formula, space group, system, functional, remark, result
Y3NiZn2Al3, P-62m, "(10-10) surface, 6.0 Å film", DFT (PBEsol), -, density of electronic states g(E) within roughly 0.2 eV on either side of the Fermi level 0.974 states/eV per atom
ZrFeSb, No. 186, "(11-20) surface, 10.8 Å film", DFT (PBEsol), doubtful, density of electronic states g(E) within roughly 0.2 eV on either side of the Fermi level 0.876 states/eV per atom; degree of spin polarisation around E_F -19.22 %; maximum spin magnetic moment on a single atom 2.109 μ_B